Computed values

rev-vdW-DF2 predicts that the band of the antisymmetric deformation of CH3 bonded to Si (6 modes per cell) at the reacting site after the step O-H* + SiMe3(NMe2) → O-SiMe3* + HNMe2 on fully passivated Si(100)-2×1 with one OH on each dimer atom along one side of the row and one H on each along the other (lateral cell size 1.2 nm²) (remark: not checked against measurements; the product may have lower forms) has an IR intensity per cell with the field normal to the surface of 7.3 km/mol.

rev-vdW-DF2 predicts that the band of the rock of CH3 bonded to C (mixed with the rock of CH3 bonded to N; the highest in wavenumber of 3 such; 3 modes per cell) at the reacting site after the step N-H* + Hf(NEtMe)4 → N-Hf(NEtMe)3* + HNEtMe on NH$_{2}$/H-terminated AlN(10$\bar{1}$0) (one NH$_{2}$ on each surface Al, one H on each surface N) (lateral cell size 0.9 nm²) (remark: not checked against measurements; the product may have lower forms) has an IR intensity per cell with the field normal to the surface of 2.3 km/mol.